DFT results

1. Zr$_{2}$FeIr (Fm$\bar{3}$m, No. 225): DFT-r2SCAN total magnetic moment per atom 0.28 Bohr magnetons per atom
2. Mg$_{2}$Co$_{3}$Cu (R$\bar{3}$m, No. 166): DFT-r2SCAN total magnetic moment per atom 0.74 Bohr magnetons per atom
3. LaMnNiSi$_{2}$ (I$\bar{4}$m2, No. 119): DFT-r2SCAN total magnetic moment per atom 0.80 Bohr magnetons per atom
4. Na$_{2}$MnCr$_{2}$O$_{6}$ (C2/m, No. 12): r²SCAN+U total magnetic moment per atom 0.27 Bohr magnetons per atom
5. Rb$_{2}$ReBr$_{5}$Cl (I4mm, No. 107): r²SCAN+rVV10 total magnetic moment per atom 0.00 Bohr magnetons per atom
6. PaPuZr$_{2}$N$_{4}$ (P2/m, No. 10): DFT-r2SCAN total magnetic moment per atom 0.00 Bohr magnetons per atom
7. K3LiAuO4 (C2/c): DFT-r2SCAN total magnetic moment per atom 0.11 Bohr magnetons per atom
8. UHfN$_{2}$ (R$\bar{3}$m, No. 166): DFT-r2SCAN total magnetic moment per atom 0.53 Bohr magnetons per atom